Relaxed structures from a DFT study of an O vacancy holding one H in amorphous In-Hf oxide (In:Hf = 5:1)

They can include metastable forms and reference structures, such as a clean host or a free molecule. Learned potentials proposed many of the starting structures, and made any amorphous part.

A periodic cell (HHf10In50O94, charge +1), relaxed in r2SCAN:
155
Lattice="12.6214 0 0 0 12.6214 0 0 0 12.6214" pbc="T T T"
O 1.904 0.391 0.05
O 7.985 0.637 0.025
O 2.303 6.545 0.046
O 4.911 11.518 0.03
O 6.681 3.608 0.148
In 9.97 12.457 0.09
O 3.948 8.937 0.222
O 0.579 3.376 0.374
O 9.691 10.377 0.398
In 2.524 2.399 0.584
In 2.935 10.856 0.571
In 0.522 5.724 0.701
In 6.051 0.457 0.818
O 12.175 7.822 0.899
O 0.872 10.309 0.9
O 8.307 5.783 1.03
O 5.358 6.21 0.957
In 0.336 12.3 1.198
O 4.598 1.848 1.317
O 3.339 4.34 1.309
In 10.15 6.936 1.386
O 11.202 0.665 1.582
In 11.403 2.975 1.551
In 3.602 7.259 1.595
O 11.337 5.223 1.721
In 5.372 3.965 1.753
O 6.821 10.218 1.797
O 9.331 2.887 1.866
In 6.93 7.32 1.938
O 8.766 8.204 2.235
Hf 8.881 10.198 2.302
In 0.224 9.033 2.466
O 3.374 11.4 2.529
O 2.137 2.301 2.678
In 8.448 4.457 2.744
O 1.023 5.399 2.741
O 2.214 8.378 2.66
O 8.89 12.198 2.729
O 11.048 10.263 2.936
O 5.353 8.29 3.017
O 5.749 12.497 2.982
Hf 5.163 10.42 3.132
O 6.974 2.42 3.233
O 6.512 5.222 3.232
In 4.031 1.22 3.257
Hf 2.649 4.379 3.317
O 0.447 12.474 3.365
O 9.746 5.893 3.549
O 3.585 6.167 3.645
In 10.874 12.411 3.63
O 11.776 3.08 3.701
O 4.499 3.318 3.742
O 11.594 7.697 3.756
Hf 11.916 5.695 3.877
In 7.594 0.568 4.044
In 2.051 11.266 4.325
In 0.933 1.835 4.373
O 9.001 9.895 4.379
In 2.159 7.828 4.643
O 0.68 9.596 4.572
In 5.287 6.856 4.738
O 3.809 10.067 4.674
O 2.795 0.651 4.83
Hf 6.301 3.573 4.768
O 6.472 10.588 4.758
Hf 11.033 9.332 4.948
O 9.631 1.034 4.958
O 1.795 3.693 5
O 8.357 4.04 5.035
In 10.253 3.029 5.215
O 0.823 6.351 5.217
O 7.247 7.474 5.262
H 5.966 11.123 5.4
In 8.935 6.172 5.452
O 10.976 11.336 5.5
O 11.052 5.047 5.637
O 5.562 5.106 5.824
Hf 7.808 9.328 5.893
O 12.595 1.046 6.033
O 3.744 7.719 6.071
O 9.696 8.263 6.155
O 5.767 2.552 6.431
In 1.517 4.963 6.629
O 1.964 11.257 6.555
In 4.07 10.017 6.74
O 4.693 12.074 6.735
In 9.416 12.476 6.784
In 12.546 11.643 6.871
In 2.945 0.508 7.033
In 6.446 0.585 7.018
O 6.075 9.395 7.127
O 11.895 9.415 7.129
O 10.387 2.895 7.316
O 8.612 10.555 7.395
O 9.126 6.063 7.518
O 1.983 2.22 7.564
O 3.354 5.057 7.615
Hf 5.312 4.228 7.692
In 12.406 2.096 7.849
In 10.962 5.07 7.774
O 1.456 6.99 7.941
O 11.083 0.131 8.025
O 0.194 4.215 7.995
Hf 3.64 7.01 8.068
O 5.528 6.384 8.242
In 10.203 8.506 8.238
O 8.223 0.992 8.308
O 7.203 4.204 8.33
In 0.952 9.123 8.386
O 3.087 9.116 8.392
In 8.844 3.015 8.815
In 7.501 6.319 8.779
O 4.69 2.81 8.966
O 11.328 6.841 9.021
In 6.83 10.002 8.965
O 0.456 11.176 8.993
O 6.244 12.083 8.99
O 8.229 8.342 9.236
O 3.011 0.408 9.413
In 2.622 2.646 9.503
O 10.499 4.087 9.716
In 0.84 6.326 9.843
In 11.095 11.61 9.759
O 0.434 1.738 9.931
O 3.216 6.876 10.08
O 10.618 9.616 10.105
Hf 7.637 0.296 10.334
O 1.693 4.44 10.323
O 5.103 9.762 10.291
In 4.516 11.925 10.382
O 7.814 2.412 10.549
O 0.884 8.474 10.478
O 8.26 5.661 10.588
In 1.304 12.403 10.58
O 9.614 0.071 10.661
In 10.271 6.008 10.708
O 5.325 5.035 10.819
In 3.157 8.817 10.773
In 5.64 2.939 10.877
O 7.551 10.771 10.93
In 12.247 3.387 11.021
O 2.666 10.844 11.09
O 5.79 0.847 11.207
O 3.522 2.918 11.448
O 12.181 5.552 11.417
In 8.832 9.127 11.356
In 3.37 5.161 11.528
O 12.066 11.628 11.696
In 12.049 9.233 11.887
In 6.825 5.823 12.046
O 10.176 7.676 11.956
O 10.65 2.57 12.162
O 7.149 8.059 12.318
In 5.946 9.733 12.318
In 8.601 2.74 12.524

A periodic cell (HHf10In50O94, charge +1), relaxed in HSE06:
155
Lattice="12.6214 0 0 0 12.6214 0 0 0 12.6214" pbc="T T T"
O 7.975 0.632 0.045
O 4.91 11.528 0.025
O 1.871 0.404 0.058
O 2.294 6.506 0.055
In 9.951 12.43 0.084
O 6.684 3.624 0.164
O 3.958 8.927 0.188
O 0.555 3.376 0.383
O 9.67 10.378 0.397
In 2.516 2.406 0.599
In 2.93 10.828 0.552
In 0.514 5.692 0.706
In 6.037 0.462 0.831
O 12.172 7.836 0.89
O 0.864 10.311 0.902
O 8.299 5.874 1.021
O 5.397 6.27 0.987
In 0.327 12.293 1.207
O 4.611 1.862 1.331
O 3.344 4.346 1.332
In 10.169 6.964 1.333
O 11.175 0.634 1.56
In 11.362 2.976 1.561
In 3.601 7.239 1.578
In 5.357 3.994 1.747
O 11.315 5.242 1.734
In 6.926 7.537 1.821
O 6.823 10.102 1.792
O 9.279 2.951 1.881
O 8.819 8.208 2.231
Hf 8.922 10.194 2.321
In 0.241 9.03 2.463
O 3.336 11.281 2.51
O 2.154 2.296 2.678
In 8.475 4.579 2.712
O 1 5.371 2.744
O 2.21 8.326 2.653
O 8.87 12.171 2.784
O 11.055 10.266 2.937
O 5.341 8.264 3.043
O 5.709 12.429 2.951
Hf 5.136 10.388 3.129
O 6.51 5.086 3.218
In 4.092 1.265 3.281
O 6.894 2.228 3.35
Hf 2.643 4.366 3.327
O 0.432 12.474 3.36
O 9.761 5.948 3.581
O 3.584 6.15 3.65
In 10.865 12.42 3.639
O 11.743 2.948 3.682
O 4.486 3.325 3.764
O 11.637 7.719 3.776
Hf 11.915 5.732 3.886
In 7.558 0.445 4.137
In 2.06 11.261 4.317
In 0.928 1.811 4.35
O 9.03 9.86 4.394
O 0.717 9.593 4.549
In 2.168 7.797 4.632
Hf 6.332 3.535 4.748
In 5.294 6.827 4.729
O 3.845 10.116 4.706
O 6.51 10.559 4.732
O 2.817 0.635 4.791
O 9.637 1.009 4.994
O 1.767 3.663 4.995
O 8.378 4.04 4.988
Hf 11.048 9.342 4.962
In 10.237 3.012 5.202
O 0.843 6.333 5.226
O 7.246 7.461 5.282
H 6.011 11.07 5.387
In 8.919 6.163 5.46
O 11.003 11.337 5.498
O 11.069 5.01 5.617
O 5.595 5.095 5.817
Hf 7.824 9.314 5.901
O 0.051 1.036 6.069
O 3.749 7.723 6.051
O 9.712 8.264 6.182
O 5.791 2.548 6.455
O 1.953 11.278 6.539
In 1.522 4.927 6.619
In 4.078 10.051 6.756
O 4.648 12.106 6.827
In 9.419 12.484 6.806
In 12.548 11.646 6.88
In 2.902 0.532 6.989
In 6.433 0.576 7.024
O 6.08 9.432 7.124
O 11.913 9.418 7.138
O 10.386 2.887 7.308
O 8.603 10.583 7.378
O 9.116 6.026 7.504
O 1.997 2.23 7.594
O 3.359 5.071 7.567
Hf 5.322 4.232 7.675
In 10.953 5.052 7.753
In 12.413 2.105 7.851
O 11.086 0.12 8.029
O 0.183 4.215 7.971
O 1.457 7.005 7.958
Hf 3.631 7.012 8.043
O 5.524 6.379 8.249
In 10.224 8.507 8.243
O 8.227 1.002 8.317
O 7.203 4.211 8.348
In 0.96 9.13 8.392
O 3.087 9.126 8.37
In 8.834 3.018 8.81
In 7.499 6.326 8.769
In 6.845 10.032 8.95
O 4.676 2.871 9.001
O 11.315 6.824 9.003
O 0.463 11.183 8.997
O 6.256 12.106 9.005
O 8.235 8.358 9.197
O 2.995 0.437 9.474
In 2.624 2.643 9.526
O 10.484 4.089 9.705
In 0.825 6.329 9.834
In 11.103 11.617 9.762
O 0.405 1.753 9.936
O 3.229 6.901 10.068
O 10.621 9.628 10.087
Hf 7.64 0.32 10.339
O 1.695 4.457 10.299
O 5.102 9.811 10.262
In 4.516 11.96 10.378
O 0.882 8.472 10.469
O 7.816 2.423 10.562
O 8.251 5.725 10.59
In 1.301 12.405 10.593
O 9.619 0.069 10.673
In 10.268 6.004 10.685
In 3.181 8.837 10.738
In 5.629 2.957 10.896
O 5.319 5.045 10.878
O 7.562 10.771 10.912
In 12.221 3.383 11.034
O 2.666 10.844 11.089
O 5.791 0.867 11.215
In 8.845 9.137 11.327
O 12.173 5.545 11.411
O 3.504 2.94 11.472
In 3.351 5.175 11.489
O 12.072 11.595 11.683
O 10.19 7.689 11.916
In 12.074 9.237 11.874
In 6.831 5.825 12.063
O 10.622 2.623 12.189
O 7.146 8.101 12.269
In 5.943 9.77 12.268
In 8.578 2.723 12.547

A periodic cell (HHf10In50O94, charge +1), relaxed in r2SCAN:
155
Lattice="12.6214 0 0 0 12.6214 0 0 0 12.6214" pbc="T T T"
O 1.954 0.392 0.026
O 4.905 11.465 0.02
O 7.944 0.69 0.149
O 6.624 3.612 0.109
O 0.609 3.362 0.347
O 3.963 8.922 0.317
In 9.853 12.276 0.259
O 9.767 10.17 0.417
In 2.53 2.393 0.568
In 0.559 5.772 0.675
In 2.982 10.843 0.705
In 5.935 0.455 0.768
O 12.197 7.84 0.847
O 5.336 6.141 0.912
O 8.325 5.658 0.993
O 0.962 10.364 1.026
In 0.348 12.331 1.134
O 4.531 1.842 1.316
O 3.315 4.328 1.271
O 11.262 0.789 1.39
In 10.157 6.875 1.355
In 11.417 3.031 1.526
In 3.616 7.235 1.629
In 5.346 3.965 1.742
O 11.394 5.246 1.718
O 6.897 10.208 1.805
O 9.298 2.703 1.962
In 6.898 7.216 1.953
O 8.749 8.078 2.239
Hf 8.933 10.036 2.377
O 9.147 12.106 2.403
In 0.229 9.006 2.462
O 3.54 11.567 2.62
O 2.134 2.299 2.681
In 8.423 4.45 2.729
O 1.062 5.429 2.707
O 2.215 8.354 2.662
O 6.022 0.03 2.945
O 11.081 10.204 2.925
O 6.89 2.772 2.951
O 5.364 8.312 2.991
In 8.043 1.078 3.059
In 4.027 1.151 3.257
Hf 2.645 4.354 3.3
O 6.502 5.387 3.274
Hf 5.373 10.46 3.278
O 0.47 12.497 3.318
O 9.774 5.818 3.535
O 3.616 6.125 3.592
In 10.975 12.335 3.614
O 11.838 3.218 3.654
O 4.491 3.296 3.749
O 11.597 7.666 3.734
Hf 11.964 5.674 3.862
In 2.049 11.252 4.326
In 0.931 1.851 4.375
O 9.079 9.834 4.407
O 9.602 1.165 4.541
O 0.701 9.557 4.572
In 5.296 6.845 4.681
In 2.18 7.861 4.66
O 3.781 10.048 4.69
Hf 6.27 3.613 4.764
O 6.524 10.436 4.802
O 2.763 0.651 4.855
O 1.816 3.699 5.009
O 8.329 3.997 4.967
Hf 11.085 9.285 4.998
In 10.29 3.094 5.115
O 0.848 6.344 5.201
O 7.245 7.455 5.255
In 8.959 6.18 5.424
O 11.033 11.298 5.43
O 11.047 5.049 5.646
O 5.546 5.093 5.84
Hf 7.741 9.281 5.859
O 12.458 1.122 5.99
O 3.782 7.63 6.023
O 9.739 8.166 6.167
O 5.832 2.538 6.368
O 1.827 11.257 6.542
In 1.53 4.971 6.631
In 9.351 0.527 6.74
In 4.262 10.105 6.691
In 12.42 11.683 6.892
O 4.632 12.194 6.904
In 2.785 0.447 7.035
O 10.155 2.622 7.188
O 6.112 9.301 7.235
O 11.894 9.414 7.151
H 8.927 11.06 7.423
O 9.032 5.899 7.479
O 1.921 2.189 7.597
In 5.954 0.925 7.733
Hf 5.262 4.26 7.676
O 3.342 5.043 7.677
O 8.654 10.152 7.675
In 10.955 5.146 7.75
In 12.334 2.089 7.883
O 0.129 4.177 7.894
O 1.476 7.023 7.901
Hf 3.655 7.077 8.036
O 11.043 0.195 8.104
O 5.522 6.367 8.214
In 10.204 8.507 8.278
In 1.04 9.22 8.327
O 3.165 9.162 8.281
O 7.107 4.162 8.387
O 7.951 1.08 8.493
O 4.807 2.551 8.833
In 7.488 6.261 8.811
In 8.785 3.07 8.877
O 11.272 6.81 9.049
O 0.425 11.203 8.997
In 6.773 9.83 9.124
O 6.211 11.925 9.172
O 8.2 8.201 9.383
O 3.009 0.355 9.468
In 2.618 2.561 9.512
O 10.558 4.009 9.559
In 0.85 6.373 9.799
In 11.067 11.627 9.819
O 0.428 1.72 9.978
O 3.2 6.878 10.047
O 10.585 9.614 10.14
O 1.703 4.424 10.24
O 0.89 8.497 10.435
O 5.076 9.614 10.412
Hf 7.627 0.246 10.472
In 4.463 11.797 10.464
O 7.832 2.391 10.636
O 8.264 5.454 10.578
In 1.308 12.341 10.61
O 5.309 4.999 10.704
O 9.62 0.079 10.827
In 10.275 5.81 10.771
In 5.664 2.922 10.851
In 3.104 8.726 10.937
In 12.341 3.428 11.006
O 7.566 10.705 11.049
O 5.757 0.832 11.217
O 2.65 10.771 11.175
O 3.548 2.917 11.391
O 12.265 5.584 11.371
In 8.836 9.011 11.403
In 3.366 5.152 11.475
O 12.114 11.516 11.711
O 10.157 7.521 11.938
In 12.02 9.223 11.85
In 6.808 5.774 12.007
O 10.554 3.314 12.192
O 7.142 7.959 12.365
In 5.968 9.667 12.423
In 8.587 2.826 12.544
O 2.349 6.584 12.619

A periodic cell (HHf10In50O94, charge +1), relaxed in HSE06:
155
Lattice="12.6214 0 0 0 12.6214 0 0 0 12.6214" pbc="T T T"
O 1.917 0.424 0.018
O 2.351 6.532 0.007
O 4.915 11.462 0.017
O 6.634 3.625 0.128
O 7.943 0.696 0.166
O 0.607 3.387 0.348
O 3.963 8.907 0.307
In 9.838 12.271 0.269
O 9.727 10.18 0.411
In 2.53 2.406 0.569
In 0.554 5.75 0.671
In 3.004 10.825 0.713
In 5.937 0.448 0.774
O 12.201 7.856 0.824
O 5.354 6.156 0.932
O 8.328 5.667 1.002
O 1.018 10.405 1.119
In 0.355 12.333 1.145
O 4.534 1.832 1.308
O 3.341 4.311 1.302
In 10.153 6.875 1.328
O 11.262 0.766 1.371
In 11.413 3.022 1.526
In 3.619 7.212 1.62
O 11.383 5.256 1.703
In 5.358 3.961 1.753
O 6.894 10.193 1.797
O 9.296 2.728 1.956
In 6.899 7.226 1.962
O 8.757 8.07 2.224
In 0.241 8.992 2.449
Hf 8.93 10.029 2.374
O 9.145 12.096 2.411
O 3.557 11.559 2.61
O 2.13 2.289 2.668
In 8.425 4.461 2.736
O 1.051 5.392 2.704
O 2.209 8.292 2.663
O 6.035 0.036 2.933
O 11.086 10.184 2.913
O 6.905 2.76 2.967
O 5.377 8.308 3.012
In 8.067 1.085 3.058
In 4.029 1.148 3.233
Hf 2.649 4.337 3.299
O 6.505 5.369 3.272
Hf 5.39 10.471 3.287
O 0.456 12.508 3.326
O 9.773 5.821 3.544
O 3.623 6.105 3.587
In 10.972 12.312 3.612
O 11.825 3.216 3.651
O 4.501 3.272 3.749
O 11.639 7.651 3.738
Hf 11.953 5.65 3.856
In 2.055 11.239 4.318
In 0.919 1.836 4.352
O 9.102 9.809 4.402
O 9.645 1.178 4.49
In 2.145 7.787 4.646
O 0.74 9.532 4.555
In 5.289 6.845 4.682
O 3.83 10.123 4.714
O 2.768 0.643 4.812
Hf 6.273 3.614 4.765
O 6.575 10.456 4.781
O 1.837 3.645 5.007
O 8.331 3.998 4.962
Hf 11.101 9.274 4.985
In 10.277 3.084 5.127
O 0.854 6.268 5.213
O 7.241 7.452 5.264
In 8.955 6.182 5.426
O 11.09 11.273 5.405
O 11.027 5.033 5.644
O 5.552 5.098 5.838
Hf 7.748 9.283 5.85
O 12.52 1.123 6.021
O 3.756 7.624 5.994
O 9.753 8.16 6.163
O 5.83 2.557 6.388
O 1.813 11.303 6.52
In 1.536 4.888 6.63
In 4.258 10.16 6.709
In 9.306 0.519 6.751
In 12.414 11.687 6.902
In 2.757 0.496 6.96
O 4.597 12.245 6.957
O 10.149 2.623 7.2
O 6.104 9.349 7.227
O 11.903 9.414 7.158
H 8.924 11.042 7.397
O 9.019 5.903 7.475
O 1.937 2.201 7.632
Hf 5.263 4.272 7.678
O 3.339 5.054 7.651
In 10.936 5.137 7.739
O 8.656 10.14 7.657
In 5.939 0.955 7.763
In 12.328 2.079 7.897
O 0.101 4.161 7.877
O 1.468 7.034 7.916
Hf 3.631 7.085 8.006
O 11.061 0.194 8.123
O 5.506 6.375 8.218
O 3.149 9.175 8.245
In 10.199 8.519 8.259
In 1.03 9.212 8.337
O 7.104 4.182 8.403
O 7.91 1.116 8.545
In 7.476 6.279 8.803
O 4.81 2.578 8.86
In 8.769 3.079 8.884
O 11.259 6.817 9.018
O 0.433 11.193 9.006
In 6.764 9.851 9.117
O 6.2 11.942 9.191
O 8.184 8.219 9.368
O 3.002 0.369 9.543
In 2.615 2.536 9.546
O 10.525 4.036 9.563
In 0.851 6.368 9.794
In 11.078 11.628 9.83
O 0.415 1.737 9.985
O 3.202 6.903 10.038
O 10.572 9.618 10.117
O 1.702 4.433 10.225
O 0.885 8.483 10.43
O 5.07 9.634 10.405
Hf 7.625 0.266 10.485
In 4.466 11.815 10.484
O 8.26 5.526 10.583
In 1.309 12.32 10.626
O 7.837 2.415 10.662
O 5.316 5.008 10.74
In 10.272 5.859 10.72
O 9.616 0.048 10.842
In 5.664 2.936 10.875
In 3.12 8.741 10.922
In 12.323 3.43 11.015
O 7.552 10.698 11.036
O 5.76 0.851 11.236
O 2.657 10.765 11.199
O 3.543 2.946 11.402
In 3.361 5.163 11.432
O 12.246 5.583 11.355
In 8.819 9.019 11.389
O 12.137 11.448 11.709
In 11.987 9.181 11.801
O 10.164 7.548 11.921
In 6.814 5.783 12.024
O 10.569 3.228 12.198
O 7.141 7.97 12.362
In 5.966 9.663 12.415
In 8.59 2.825 12.556

A periodic cell (HHf10In50O94, charge +1), relaxed in r2SCAN:
155
Lattice="12.6214 0 0 0 12.6214 0 0 0 12.6214" pbc="T T T"
O 1.936 0.393 0.045
O 4.896 11.488 0.006
O 7.938 0.672 0.096
O 6.677 3.628 0.088
O 2.293 6.566 0.096
In 9.851 12.307 0.224
O 3.961 8.907 0.306
O 0.559 3.349 0.398
O 9.74 10.223 0.408
In 2.51 2.405 0.585
In 5.923 0.498 0.72
In 0.505 5.673 0.707
In 2.984 10.805 0.699
O 5.336 6.168 0.936
O 0.938 10.258 0.936
O 8.33 5.693 0.999
O 12.151 7.75 0.965
In 0.354 12.233 1.128
O 4.536 1.889 1.321
O 3.299 4.343 1.33
In 10.139 6.863 1.338
O 11.284 0.696 1.377
In 11.372 2.89 1.586
In 5.356 3.997 1.736
In 3.588 7.257 1.668
O 11.315 5.098 1.827
O 6.896 10.261 1.789
O 9.249 2.663 2
In 6.909 7.245 1.988
O 8.756 8.15 2.192
Hf 8.932 10.106 2.365
In 0.207 9.041 2.493
O 9.146 12.2 2.465
O 3.537 11.547 2.587
O 2.111 2.326 2.692
In 8.467 4.467 2.719
O 2.2 8.405 2.714
O 0.983 5.41 2.765
O 5.976 0.058 2.914
O 11.085 10.292 2.933
O 6.837 2.779 2.97
O 5.364 8.343 2.998
In 7.921 1.047 3.179
In 4.055 1.197 3.243
Hf 2.609 4.367 3.33
O 6.504 5.407 3.267
Hf 5.371 10.492 3.277
O 0.528 12.415 3.301
O 9.735 5.976 3.526
O 3.583 6.146 3.636
In 10.979 12.545 3.586
O 11.504 2.187 3.794
O 4.453 3.34 3.805
O 11.575 7.784 3.842
Hf 11.909 5.835 3.911
In 2.104 11.245 4.315
In 0.945 1.74 4.368
O 9.075 9.913 4.397
O 0.68 9.637 4.599
In 5.267 6.916 4.721
In 2.152 7.928 4.716
O 3.837 10.066 4.704
O 2.82 0.649 4.801
Hf 6.258 3.674 4.767
O 6.572 10.618 4.756
O 8.34 4.054 4.86
O 9.12 0.962 4.98
O 1.629 3.688 4.987
Hf 11.035 9.425 5.003
O 0.83 6.404 5.239
In 10.08 2.905 5.322
O 7.206 7.554 5.264
In 8.884 6.274 5.389
O 10.993 11.504 5.447
O 11.099 4.884 5.508
O 5.615 5.172 5.872
Hf 7.698 9.435 5.875
O 3.74 7.673 6.055
O 9.701 8.25 6.168
O 0.467 0.93 6.291
O 5.828 2.624 6.399
In 1.572 5.01 6.618
O 1.985 11.195 6.572
In 4.117 10.257 6.761
In 9.303 12.451 6.811
H 8.422 2.875 6.903
In 12.515 11.617 6.928
O 4.569 12.341 6.895
In 2.69 0.585 6.967
O 11.892 9.479 7.116
O 6.01 9.422 7.184
O 10.753 2.783 7.271
O 9.021 5.827 7.392
O 8.599 10.548 7.376
In 5.923 0.987 7.75
O 2.14 2.458 7.658
Hf 5.267 4.32 7.701
In 10.949 5.037 7.676
O 3.365 5.135 7.675
In 12.616 2.228 7.913
O 1.495 7.111 7.908
O 10.975 0.037 8.028
O 0.268 4.473 8.111
Hf 3.677 7.156 8.071
O 5.539 6.472 8.223
In 10.195 8.573 8.222
O 8.016 0.795 8.333
In 1.007 9.174 8.405
O 3.155 9.207 8.396
O 7.003 4.252 8.618
In 8.771 3.003 8.651
In 7.519 6.327 8.755
O 4.844 2.583 8.863
O 11.241 6.831 8.929
In 6.742 9.913 9.048
O 0.444 11.183 9.017
O 8.216 8.334 9.219
O 6.106 11.966 9.171
O 2.964 0.399 9.508
In 2.703 2.58 9.632
O 10.452 4.054 9.601
In 0.839 6.231 9.707
In 11.062 11.614 9.804
O 0.437 1.739 9.973
O 3.173 6.859 10.075
O 10.581 9.609 10.097
Hf 7.631 0.222 10.409
O 1.721 4.388 10.397
O 5.091 9.627 10.411
O 7.877 2.351 10.492
O 0.855 8.428 10.47
In 4.431 11.833 10.479
O 8.263 5.739 10.596
In 10.285 5.939 10.643
In 1.289 12.338 10.632
O 9.618 0.068 10.796
In 5.745 2.991 10.807
O 5.284 5.053 10.773
In 3.102 8.736 10.902
In 12.251 3.408 11.025
O 7.57 10.725 10.98
O 5.78 0.874 11.196
O 2.642 10.772 11.182
O 12.207 5.559 11.375
In 8.833 9.047 11.36
O 3.631 2.931 11.477
In 3.364 5.19 11.56
O 12.11 11.505 11.696
O 10.22 7.612 11.921
In 12.019 9.145 11.873
In 6.8 5.839 12.011
O 10.574 3.002 12.231
O 7.163 8.01 12.359
In 5.963 9.687 12.409
In 8.58 2.762 12.489

A periodic cell (HHf10In50O94, charge +1), relaxed in HSE06:
155
Lattice="12.6214 0 0 0 12.6214 0 0 0 12.6214" pbc="T T T"
O 1.896 0.437 0.024
O 4.902 11.47 0.018
O 7.936 0.664 0.112
O 6.688 3.632 0.112
O 2.295 6.504 0.106
In 9.837 12.298 0.23
O 3.966 8.876 0.285
O 0.547 3.355 0.4
O 9.69 10.235 0.407
In 2.513 2.417 0.594
In 5.924 0.475 0.74
In 0.496 5.658 0.705
In 2.999 10.751 0.711
O 12.149 7.771 0.938
O 8.331 5.708 1.014
O 5.361 6.178 0.954
O 0.969 10.29 0.987
In 0.367 12.242 1.123
O 11.283 0.68 1.35
O 4.544 1.872 1.323
In 10.135 6.877 1.32
O 3.33 4.321 1.363
In 11.357 2.889 1.568
In 3.591 7.223 1.651
In 5.373 3.991 1.753
O 11.304 5.124 1.815
O 6.886 10.258 1.791
O 9.258 2.696 1.993
In 6.914 7.241 2
O 8.756 8.149 2.186
Hf 8.918 10.106 2.363
In 0.21 9.035 2.48
O 9.15 12.208 2.499
O 3.542 11.513 2.579
O 2.115 2.321 2.693
In 8.482 4.475 2.731
O 2.195 8.356 2.692
O 0.97 5.363 2.761
O 5.966 0.051 2.923
O 11.082 10.284 2.925
O 6.858 2.743 3.001
O 5.38 8.331 3.016
In 7.902 1.008 3.242
In 4.06 1.207 3.239
Hf 2.62 4.357 3.335
O 6.519 5.371 3.262
Hf 5.366 10.479 3.282
O 0.531 12.423 3.293
O 9.734 5.982 3.546
O 3.601 6.132 3.622
In 11 12.523 3.57
O 11.494 2.161 3.784
O 4.47 3.319 3.815
O 11.59 7.787 3.837
Hf 11.907 5.836 3.905
In 2.103 11.242 4.304
In 0.937 1.74 4.356
O 9.075 9.899 4.391
O 0.704 9.63 4.567
In 5.263 6.909 4.727
In 2.151 7.922 4.693
O 3.839 10.084 4.72
O 6.578 10.624 4.749
O 2.819 0.639 4.772
Hf 6.277 3.668 4.775
O 8.358 4.051 4.869
O 9.08 0.982 5.031
O 1.649 3.666 4.998
Hf 11.035 9.435 4.989
O 0.847 6.395 5.219
In 10.094 2.898 5.321
O 7.199 7.551 5.273
In 8.876 6.288 5.393
O 11.009 11.505 5.428
O 11.113 4.875 5.498
O 5.625 5.17 5.869
Hf 7.694 9.446 5.873
O 3.727 7.66 6.03
O 9.7 8.278 6.175
O 0.471 0.941 6.29
O 5.841 2.634 6.423
In 1.574 5.016 6.598
O 1.968 11.219 6.554
In 4.115 10.289 6.764
In 9.274 12.476 6.834
In 2.676 0.596 6.915
H 8.462 2.918 6.945
In 12.502 11.63 6.93
O 4.549 12.367 6.93
O 11.902 9.48 7.119
O 10.794 2.774 7.25
O 5.993 9.442 7.188
O 9.035 5.868 7.39
O 8.542 10.597 7.351
O 3.365 5.144 7.644
O 2.161 2.43 7.681
Hf 5.271 4.332 7.705
In 10.934 5.006 7.662
In 5.902 1.009 7.782
In 0.027 2.256 7.904
O 1.493 7.119 7.912
Hf 3.666 7.16 8.047
O 10.946 12.607 8.028
O 0.267 4.487 8.076
O 5.53 6.474 8.225
In 10.212 8.539 8.215
O 7.989 0.817 8.354
In 1.005 9.181 8.399
O 3.144 9.217 8.367
O 7.004 4.285 8.621
In 8.742 3.021 8.687
In 7.514 6.349 8.746
O 4.853 2.606 8.895
O 11.243 6.807 8.923
In 6.743 9.942 9.034
O 0.447 11.191 9.015
O 8.215 8.354 9.186
O 6.094 11.989 9.194
O 2.969 0.406 9.584
O 10.434 4.058 9.587
In 2.703 2.56 9.65
In 0.82 6.221 9.681
In 11.062 11.596 9.81
O 0.425 1.759 9.961
O 3.191 6.883 10.064
O 10.578 9.595 10.077
Hf 7.629 0.23 10.422
O 1.727 4.399 10.362
O 0.857 8.421 10.449
O 5.093 9.654 10.403
O 7.864 2.359 10.519
In 4.436 11.847 10.513
O 8.261 5.793 10.593
In 10.283 5.934 10.63
In 1.29 12.321 10.642
O 9.62 0.048 10.806
O 5.293 5.05 10.813
In 5.728 2.99 10.851
In 3.127 8.757 10.864
In 12.242 3.398 11.032
O 7.571 10.719 10.957
O 5.782 0.878 11.229
O 2.647 10.766 11.206
In 8.827 9.045 11.342
O 12.201 5.542 11.361
O 3.613 2.955 11.487
In 3.356 5.201 11.508
O 12.124 11.441 11.685
In 12.017 9.116 11.829
O 10.219 7.614 11.903
In 6.813 5.844 12.024
O 10.562 3.003 12.221
O 7.168 8.02 12.345
In 5.963 9.677 12.397
In 8.574 2.745 12.514
